Computed values

harmonic transition-state theory on RPBE//rev-vdW-DF2 gives the reaction SiH4* → SiH3* + H* on Si-terminated IrSi(011) (axes b < a < c) precovered with 5.7 F per nm² (1.57 nm² cell) (remark: the surface itself rearranges; an adsorbed state may be short-lived; the layer rearranges into a lower form than its reference; the layer has a lower arrangement that the search missed; the saddle has no imaginary mode on a rigid slab; may be too fast, as any rise to the separated fragments isn't counted) a log10 of the reverse rate coefficient in s⁻¹ per surface site at 300 °C, for unit coverages of the reacting species of 4.9.
harmonic transition-state theory on rev-vdW-DF2 gives the reaction MoH2(cyclo[CCHCHCHCH])(Cp)* → MoH2(Cp)* + cyclo[CCHCHCHCH]* on Mo/N-terminated β-Mo2N(001) (remark: this method missed its lab check on barriers) a log10 of the reverse rate coefficient in s⁻¹ per surface site at 300 °C, for unit coverages of the reacting species of 8.5.
harmonic transition-state theory on RPBE//rev-vdW-DF2 predicts that RhH(CO)₄* → RhH(CO)₃* + CO* on Rh(111) (remark: a ligand is bound by another atom than usual; the barrier may be far too high, as the path may not begin at the reactant's lowest pose; it probably has a faster way to split) has a log10 of the reverse rate coefficient in s⁻¹ per surface site at 300 °C, for unit coverages of the reacting species of 1.6.
harmonic transition-state theory on r2SCAN+rVV10//rev-vdW-DF2 predicts that the reaction Ru(EtCp)(dmpd)* + O* → Ru(cyclo[C(CH2CH2)CHCHCHCH])(dmpd)* + OH* on Ru(10-11) (dmpd: 2,4-dimethylpentadienyl) (remark: the same calculation in rev-vdW-DF2 missed its lab check on barriers; an adsorbate's ring lies on the surface, and has nearly left its metal) has a log10 of the reverse rate coefficient in s⁻¹ per surface site at 300 °C, for unit coverages of the reacting species of -28.1.
harmonic transition-state theory on optB88-vdW//rev-vdW-DF2 gives the reaction Cu(P(CH3)3)(acac)* → Cu(CH3C(O)CHC(CH2)O)(P(CH3)3)* + H* on Al/Cu-terminated η2-CuAl(001) (axes b < c < a) (acac: acetylacetonate) (remark: the same calculation in rev-vdW-DF2 missed its lab check on barriers; a bond is so stretched that an adsorbate may be little more than its pieces) a log10 of the reverse rate coefficient in s⁻¹ per surface site at 300 °C, for unit coverages of the reacting species of 1.4.
harmonic transition-state theory on RPBE//rev-vdW-DF2 predicts that the dissociation of adsorbed Ti(CH₃)₂ into adsorbed Ti(CH₃) and CH₃ on Si-terminated C49 TiSi₂(021) (lattice parameters a < c < b) has a log10 of the reverse rate coefficient in s⁻¹ per surface site at 300 °C, for unit coverages of the reacting species of 7.7.
harmonic transition-state theory on rev-vdW-DF2 predicts that SiH₂I₂* → SiH₂I* + I* on a NiSi(111) slab (Ni/Si-terminated) with a preadsorbed I coverage of 5.2 nm⁻² (1.16 nm² surface supercell) (remark: this method missed its lab check on clean surfaces' barriers; the layer rearranges into a higher form than its reference, and a lower one may exist; an adsorbed state may be short-lived; the surface itself rearranges) has a log10 of the reverse rate coefficient in s⁻¹ per surface site at 300 °C, for unit coverages of the reacting species of 1.7.
harmonic transition-state theory on RPBE//rev-vdW-DF2 gives the reaction SiClN(C(CH3)(NCH3))(CH3)* → Me-amd* + SiCl* on Sc/Si-terminated ScSi(010) (axes c < a < b) (Me-amd: N,N'-dimethylacetamidinate) (remark: a bond is so stretched that an adsorbate may be little more than its pieces; the barrier may be far too high, as the path may not begin at the reactant's lowest pose) a log10 of the reverse rate coefficient in s⁻¹ per surface site at 300 °C, for unit coverages of the reacting species of -2.8.